rev-vdW-DF2//r²SCAN+rVV10 predicts that octafluorocyclobutane adsorbed on hydroxylated monoclinic HfO2(-111), with 2.3 terminal OH, 2.3 bridging OH and 2.3 H2O per nm² (coverage 0.76 per nm², intact) (remark: not checked against measurements) has an E_ad (negative values indicate attraction to the surface) of -0.33 eV. RPBE-D3//r²SCAN+rVV10 gives propane adsorbed on hydroxylated α-Al2O3(0001), with 15.3 bridging OH per nm² (coverage 0.73 per nm², intact) (remark: not checked against measurements) an E_ad (negative values indicate attraction to the surface) of -0.39 eV. r²SCAN+rVV10 predicts that benzaldehyde adsorbed on α-cristobalite SiO2(101) with 4.9 single silanols per nm² (coverage 0.61 per nm², intact) (remark: this method missed its lab check) has an E_ad (negative values indicate attraction to the surface) of -0.90 eV. RPBE//rev-vdW-DF2 gives Si3H8 adsorbed on the Si-terminated (111) face of CoSi2 after preadsorption of 6.3 CH2CHCH2 species per nm² (1.12 nm² cell) (remark: the same calculation in rev-vdW-DF2 missed its lab check on clean surfaces; the surface itself rearranges; the search may have missed a lower arrangement of the layer) an adsorption energy, with more negative values meaning stronger binding of 0.23 eV and an adsorption energy relative to that on the clean surface (positive = destabilized) of -0.05 eV. rev-vdW-DF2//r²SCAN+rVV10 predicts that AlCl3 adsorbed on Si(111), with one OH on each top Si atom (coverage 0.87 per nm², intact) (remark: not checked against measurements; an idealized termination; counts from the monomer, though the vapour can be largely dimers) has an E_ad (negative values indicate attraction to the surface) of -1.79 eV. rev-vdW-DF2 predicts that La(iPrCp)3 adsorbed on bare Cu(111) (coverage 0.67 per nm², intact) (remark: the same calculation in r2SCAN+rVV10 missed its lab check) has an E_ad (negative values indicate attraction to the surface) of -1.51 eV. r²SCAN+rVV10//rev-vdW-DF2 predicts that AlH2I(ads) on Mo(110) (remark: the same calculation in rev-vdW-DF2 missed its lab check; a bond is so stretched that an adsorbate may be little more than its pieces) has an adsorption energy, with more negative values meaning stronger binding of -4.12 eV and a formation energy relative to Al(s), HI(g) and H2(g) of -4.10 eV. optB88-vdW//rev-vdW-DF2 predicts that H2O adsorbed on Ru(10-15) precovered with 13.3 O per nm² (1.35 nm² cell) (remark: the same calculation in rev-vdW-DF2 missed its lab check on clean surfaces; the layer rearranges into a higher form than its reference, and a lower one may exist; the search may have missed a lower arrangement of the layer) has an adsorption energy, with more negative values meaning stronger binding of -0.60 eV and an adsorption energy relative to that on the clean surface (positive = destabilized) of 0.23 eV. optB88-vdW//rev-vdW-DF2 gives Si3H8 adsorbed on Si-terminated TaSi2(10-12) precovered with 9.2 Cl per nm² (1.53 nm² cell) (remark: the same calculation in rev-vdW-DF2 missed its lab check on clean surfaces; the surface itself rearranges; it may split as it lands; may include a further rebuilding of the surface; the layer is metastable) an adsorption energy, with more negative values meaning stronger binding of -0.54 eV. HSE06-D3//r²SCAN+rVV10 predicts that CH4 on β-Si3N4(0001) with 6.0 F and 6.0 NH per nm² (coverage 0.67 per nm², intact) (remark: not checked against measurements) has an E_ad (negative values indicate attraction to the surface) of -0.18 eV. rev-vdW-DF2 predicts that SiHMe3 adsorbed on bare NiAl(110) (coverage 1.08 per nm², intact) (remark: the same calculation in r2SCAN+rVV10 missed its lab check) has an E_ad (negative values indicate attraction to the surface) of -0.49 eV. vdW-DF2 predicts that H2O on unpassivated, bare Pd(111) (coverage 0.95 per nm², intact) (remark: the same calculation in r2SCAN+rVV10 missed its lab check) has an E_ad (negative values indicate attraction to the surface) of -0.31 eV.